Computed values

| crystal | symmetry | system | theory | remark | electron band mass [m_e] | lab value |
|---|---|---|---|---|---|---|
| Al5B2P7 | Imm2 | +3% biaxial strain in the (001) plane | mBJ | - | 0.43 | - |
| BaTiO3 | Pm-3m | using the PbTiO3 cell parameters | RPBE | - | 0.60 | unstrained BaTiO3 (phase not stated): electron mass = 10 m_e (smallest effective mass, slightly oxygen-deficient) |
| ScInO3 | C2/m | - | DFT-PBEsol | - | 0.41 | - |
| MgSn2ZnO4 | I4mm | - | PBE+D3 | doubtful | 0.53 | - |
| BaSrHfSnO6 | P42/mmc | - | DFT-PBEsol | - | 0.34 | - |
| Sc2InAl2N5 | Immm | - | DFT-r2SCAN | - | 0.70 | - |
| Ga2AlAs3 | P3m1 | - | WC | - | 0.04 | - |
| CdHg2Zn5Te8 | Pm | - | DFT-PBE | - | 0.07 | - |
| SnS2 | I-42d | - | revPBE | - | 0.31 | - |
| wurtzite SiGe | P63mc | +4.5% biaxial strain in the (0001) plane, other dimensions held | GFN1-xTB (tight binding) | - | 0.14 | - |
| Mg7PbSe6Te2 | Amm2 | - | DFT-PBEsol | - | 0.55 | - |
| Ga2AlP3 | P3m1 | - | DFT-PBEsol | - | 0.36 | - |
| GeSi7 | R3m | -1% (0001) biaxial strain | DFT (LDA) | - | 0.27 | - |
| LiVF3 | R-3 | -0.5% (0001) biaxial strain | WC | doubtful | 4.87 | - |
| BaSrP4O12 | P2/m | - | RPBE | - | 0.55 | - |
| Rb5AuSe3 | P-62m | on the lattice of Rb5AgSe3 | DFT-PBE | - | 0.25 | - |
| GeSi3O8 | C2 | (001) plane strained biaxially by +2%, remaining dimensions unchanged | PBE+D3(BJ) | - | 0.62 | - |
| In2GaAlO6 | P-6m2 | using the Sc2GaAlO6 cell parameters | DFT-PBEsol | - | 0.25 | - |
| MgCdSn2O4 | Pm | - | rev-vdW-DF2 | - | 0.46 | - |
| LiLaSn2O6 | Fm-3m | - | WC | - | 0.20 | - |
| Y3In2Al2GaN8 | Cm | - | DFT-PBEsol | - | 0.49 | - |
| Ge3SiO8 | P2 | -1% (001) biaxial strain | DFT-PBE | - | 0.26 | - |
| LaTeCl | P4/nmm | -2.4% uniaxial deformation along [110] | DFT-PBEsol | - | 0.39 | - |
| m-Li2ZrO3 | - | -0.5% (001) biaxial strain | RPBE | - | 0.76 | - |